Simulation summary

BaSrPt [P3m1] by r2SCAN+rVV10 -> computed band gap with SOC 0.00 eV
Al₃Ca₂Cu₂(001) surface [C2/m], top layer half a plane of Al, then Cu by DFT (r2SCAN) -> out-of-plane displacement of outer aluminum atoms (positive away from the slab centre) -0.16 angstrom